First-principles data

Formula	Space group	Case	Theory	Result
LiLa4CoO8	Cmmm	-	DFT (PBE)	volume 13.0 Å3/atom
CaPb(CN2)2	R-3m	-	DD-RSH-CAM with spin-orbit coupling	calculated E_g 3.79 eV
AgBaF5	P-1	-	DFT (r2SCAN)	density 4.47 g/cc; E_hull (compound itself excluded from the hull) 31 meV per atom; cohesive energy per atom 3.82 eV atom⁻¹
CuHgSbTeSe2	Cmc2_1	-	hybrid DFT (HSE06)	calculated E_g (direct) 0.26 eV
NiBe3	P6_3/mmc	non-spin-polarized	DFT (r2SCAN)	bulk modulus B 158 GPa
RbAgCdSe2	I-4m2	-	hybrid DFT (HSE06)	calculated E_g 1.59 eV
Ru2TiIn	Fm-3m	-	DFT (r2SCAN)	density 9.83 g/cc; E_hull (compound itself excluded from the hull) 71 meV per atom; cohesive energy per atom 5.35 eV atom⁻¹; density of states at the Fermi energy 0.94 per eV per atom
Ba2VO(PO4)2·H2O	Cm	-	r2SCAN+U	total magnetic moment per atom 0.00 μB per atom
LiEuCl3	R3c	-	r2SCAN+rVV10	volume 23.4 Å3/atom
FeO	P42/mmc	-	r2SCAN+U	E_hull (compound itself excluded from the hull) 65 meV per atom
Li2TcBr6	C2/m	-	r2SCAN+rVV10	volume 25.7 Å3/atom
TlTeS2	C2	-	DFT (PBE)	formation energy from the elements -0.14 eV atom⁻¹
sodium ferrate(IV)	P-1	-	DFT (r2SCAN)	density 2.98 g/cc; E_hull (compound itself excluded from the hull) -35 meV per atom; cohesive energy per atom 3.89 eV atom⁻¹
La2YZr2Si4	P21/c	-	DFT (r2SCAN)	formation energy from the elements -0.82 eV atom⁻¹
ordered TiBr0.5Cl1.5	Ima2	-	a study of an altermagnet's splitting in HSE06 (with r2SCAN+U+rVV10's k-mesh correction)	HSE06 mean altermagnetic band splitting 0.026 eV
calcium silicon nitride	P4_12_12	-	DFT (r2SCAN)	formation energy from the elements -1.42 eV atom⁻¹